Calculated properties

Formula  Symmetry  Theory  Result
Li₂NaAsS₄  #121  r2SCAN meta-GGA  hole mass (in the ab plane) 3.5 m_e; hole mass (along c) 2.0 m_e
PtCsS₂  #63  r²SCAN+rVV10  hole mass (along c) 0.34 m_e; hole mass (along a) 9.6 m_e; hole mass (along b) 12 m_e